Simulation summary

Q: What does r²SCAN+rVV10 give for LiCdZnInS4(001) (P2/m, #10)?
A: The E_vac − E_VBM (semilocal DFT) is 6.80 eV and the electron affinity χ from a semilocal functional is 4.84 eV.

Q: What does r²SCAN+rVV10 give for GeSi11C12(10-10) (P31m, #157) (against: water)?
A: The E_vac − E_VBM (semilocal DFT) is 5.90 eV and the electron affinity χ from a semilocal functional is 3.32 eV.

Task: estimate the r2SCAN meta-GGA result for Ca4Ta2O9(0001) (P-3c1, #165).
Answer: E_vac − E_VBM (semilocal DFT) 3.89 eV and electron affinity χ from a semilocal functional -1.20 eV

Q: What does r²SCAN+rVV10 give for LiCd2InS4(001) (P2/m, #10)?
A: The E_vac − E_VBM (semilocal DFT) is 6.93 eV and the electron affinity χ from a semilocal functional is 5.13 eV.

Q: What does r²SCAN+rVV10 give for the (001) surface of CdCl2·H2O (C2/m) (remark: about 1.2 eV less on a face of like energy)?
A: The E_vac − E_VBM (semilocal DFT) is 8.29 eV and the electron affinity χ from a semilocal functional is 7.50 eV.

Task: estimate the r²SCAN+rVV10 result for ZnTi2O2(AsO4)2(100) (P2_1/c, #14) (against: Si) (remark: about 0.4 eV less on a face of like energy).
Answer: E_vac − E_VBM (semilocal DFT) 8.22 eV and electron affinity χ from a semilocal functional 4.70 eV

Task: estimate the r²SCAN+rVV10 result for the (10-10) facet of Li2SnF6 (lithium hexafluorostannate) (P-31m, #162) (against: Si).
Answer: E_vac − E_VBM (semilocal DFT) 9.38 eV and electron affinity χ from a semilocal functional 3.08 eV

Task: estimate the r²SCAN+rVV10 result for the (001) surface of WMoO6 (P21/m).
Answer: E_vac − E_VBM (semilocal DFT) 8.52 eV and electron affinity χ from a semilocal functional 6.80 eV

Q: What does r2SCAN meta-GGA give for CsScO2(0001) (P6_3/mmc, #194)?
A: The E_vac − E_VBM (semilocal DFT) is 1.66 eV and the electron affinity χ from a semilocal functional is -1.27 eV.

Q: What does r²SCAN+rVV10 give for the (100) surface of W3Mo2O15 (P21/m)?
A: The E_vac − E_VBM (semilocal DFT) is 8.88 eV and the electron affinity χ from a semilocal functional is 7.15 eV.

Task: estimate the r²SCAN+rVV10 result for ordered Ba0.5Sr0.5Te(10-14) (R-3m, #166).
Answer: E_vac − E_VBM (semilocal DFT) 4.63 eV and electron affinity χ from a semilocal functional 2.69 eV

Task: estimate the r2SCAN meta-GGA result for the (001) surface of LaNbO4 (I41/a) (atoms: as cut, against: InP).
Answer: E_vac − E_VBM (semilocal DFT) 7.71 eV, electron affinity χ from a semilocal functional 3.03 eV, semilocal CBO vs. InP 1.30 eV, semilocal valence band offset (hole barrier) from InP 2.34 eV and lower of the electron and hole injection barriers from InP in non-hybrid DFT 1.30 eV

Q: What does r2SCAN meta-GGA give for the (010) surface of Ca2MgWO6 (P21/c) (against: GaN) (remark: about 1.7 eV less on a face of like energy)?
A: The E_vac − E_VBM (semilocal DFT) is 7.30 eV and the electron affinity χ from a semilocal functional is 3.41 eV.

Task: estimate the r²SCAN+rVV10 result for CsPrTeCl2(101) (Pnma, #62) (against: GaAs) (remark: 4f levels left out).
Answer: E_vac − E_VBM (semilocal DFT) 5.01 eV and electron affinity χ from a semilocal functional 2.87 eV

Q: What does r2SCAN meta-GGA give for Cs2LaTh5O11N(011) (Pm, #6) (remark: a learned potential puts a cut that couldn't be used 0.59 J/m² lower)?
A: The E_vac − E_VBM (semilocal DFT) is 3.53 eV and the electron affinity χ from a semilocal functional is 1.16 eV.

Q: What does r²SCAN+rVV10 give for the (010) surface of Na2SrTeI2 (Ibam) (against: InP)?
A: The E_vac − E_VBM (semilocal DFT) is 5.04 eV and the electron affinity χ from a semilocal functional is 1.86 eV.

Q: What does r²SCAN+rVV10 give for BaGeN2(010) (Cmce, #64) (against: water)?
A: The E_vac − E_VBM (semilocal DFT) is 2.07 eV and the electron affinity χ from a semilocal functional is -0.64 eV.

Q: What does r²SCAN+rVV10 give for the (10-12) surface of BaMgO2 (P3121) (remark: about 1.5 eV more on a face of like energy)?
A: The E_vac − E_VBM (semilocal DFT) is 3.85 eV and the electron affinity χ from a semilocal functional is 0.12 eV.

Q: What does r2SCAN meta-GGA give for ordered CsLiSe0.5S0.5(001) (P4/nmm, #129)?
A: The E_vac − E_VBM (semilocal DFT) is 2.24 eV and the electron affinity χ from a semilocal functional is -0.64 eV.

Task: estimate the r²SCAN+rVV10 result for Ba2PtSi2O7(001) (P-42_1m, #113) (remark: the crystal distorts in a learned potential).
Answer: E_vac − E_VBM (semilocal DFT) 2.63 eV and electron affinity χ from a semilocal functional 0.53 eV

Task: estimate the r²SCAN+rVV10 result for MgGeTeO6(0001) (P-31c, #163).
Answer: E_vac − E_VBM (semilocal DFT) 7.16 eV and electron affinity χ from a semilocal functional 3.61 eV

Task: estimate the r²SCAN+rVV10 result for KLi2NbS4(101) (I-42m, #121) (against: InP) (remark: about 1.5 eV more on a face of like energy).
Answer: E_vac − E_VBM (semilocal DFT) 5.28 eV and electron affinity χ from a semilocal functional 2.89 eV

Q: What does r²SCAN+rVV10 give for Pb3Ti2SnO12(010) (P-1, #2)?
A: The E_vac − E_VBM (semilocal DFT) is 7.60 eV and the electron affinity χ from a semilocal functional is 6.05 eV.

Q: What does r²SCAN+rVV10 give for LiBaTeF(102) (P4/nmm, #129)?
A: The E_vac − E_VBM (semilocal DFT) is 4.56 eV and the electron affinity χ from a semilocal functional is 1.52 eV.

Task: estimate the r²SCAN+rVV10 result for NiAlF7(001) (P2_1, #4).
Answer: E_vac − E_VBM (semilocal DFT) 10.61 eV and electron affinity χ from a semilocal functional 10.20 eV

Q: What does r²SCAN+rVV10 give for the (0001) facet of Fr2O (francium oxide) (P-3m1, #164)?
A: The E_vac − E_VBM (semilocal DFT) is 2.11 eV and the electron affinity χ from a semilocal functional is 1.11 eV.

Q: What does r²SCAN+rVV10 give for ordered Mg0.5Zn0.5O(010) (Pmc2_1, #26)?
A: The E_vac − E_VBM (semilocal DFT) is 6.71 eV and the electron affinity χ from a semilocal functional is 4.08 eV.

Q: What does r²SCAN+rVV10 give for Ta2Mo2O11(0001) (R-3m, #166)?
A: The E_vac − E_VBM (semilocal DFT) is 9.01 eV and the electron affinity χ from a semilocal functional is 5.90 eV.

Task: estimate the r²SCAN+rVV10 result for TlTc2O8(001) (P-1, #2).
Answer: E_vac − E_VBM (semilocal DFT) 8.40 eV and electron affinity χ from a semilocal functional 6.26 eV

Q: What does r²SCAN+rVV10 give for PbTiSnO6(110) (P4_2nm, #102)?
A: The E_vac − E_VBM (semilocal DFT) is 7.73 eV and the electron affinity χ from a semilocal functional is 5.97 eV.

Q: What does r²SCAN+rVV10 give for the (001) surface of Cs2Pt(TeO3)Cl2 (P-1)?
A: The E_vac − E_VBM (semilocal DFT) is 4.63 eV and the electron affinity χ from a semilocal functional is 2.72 eV.

Q: What does r²SCAN+rVV10 give for the (01-15) surface of Ba3H2Si2O6 (R-3m)?
A: The E_vac − E_VBM (semilocal DFT) is 5.73 eV and the electron affinity χ from a semilocal functional is 0.87 eV.